First-principles data

Compound; Space group; Functional; Remark; Formation energy from the elements [eV per atom]
Pd3NiGe4; Pm; r2SCAN; doubtful: it includes the strain energy of another functional's geometry; -0.37